DFT results

Ru(EtCp)2 + NH3 thermal ALD of Ru on an Ru(0001) substrate, doses: 10 Pa for 2 s then 100 Pa for 10 s, with 5 s purges by a mean-field microkinetic model on RPBE//rev-vdW-DF2 (worse than guessing on published processes) (remark: this model missed its lab check; the model has no sink for the precursor's carbon, so any that stays limits growth; no growth of Ru; that may be false, as this functional puts deposition too far uphill) => net number of Ru atoms deposited per unit area per cycle at 100 °C 0.00 atoms/nm², net number of Ru atoms deposited per unit area per cycle at 200 °C 0.00 atoms/nm², net number of Ru atoms deposited per unit area per cycle at 300 °C 0.00 atoms/nm², net number of Ru atoms deposited per unit area per cycle at 400 °C 0.00 atoms/nm²